AuSn [No. 194], NiAs-type phase, under pure shear stress on (0001) along [2-1-10] by RPBE → τ_true(γ = 1.4%) 0.32 GPa, τ_true(γ = 3.5%) 0.77 GPa, τ_true(γ = 7%) 1.44 GPa, τ_true(γ = 10.5%) 2.02 GPa, τ_true(γ = 14%) 2.47 GPa